First-principles data

SrCaGa2Si2 (P63/mmc) by r2SCAN => imaginary part of the dielectric constant due to interband transitions at 3 eV 13, imaginary part of the dielectric constant due to interband transitions at 5 eV 7.4
Ru<sub>2</sub>NbAl (P4/mmm) by r2SCAN => imaginary part of the dielectric constant due to interband transitions at 3 eV 25, imaginary part of the dielectric constant due to interband transitions at 5 eV 15
CePtAl<sub>5</sub> (P4/mmm) by r2SCAN => imaginary part of the dielectric constant due to interband transitions at 0.5 eV 57, imaginary part of the dielectric constant due to interband transitions at 0.75 eV 41, imaginary part of the dielectric constant due to interband transitions at 1 eV 27, imaginary part of the dielectric constant due to interband transitions at 1.25 eV 21, imaginary part of the dielectric constant due to interband transitions at 1.5 eV 23, imaginary part of the dielectric constant due to interband transitions at 2 eV 21
La2InGa2 (Cmmm) by r2SCAN => imaginary part of the dielectric constant due to interband transitions at 3 eV 14, imaginary part of the dielectric constant due to interband transitions at 5 eV 8.1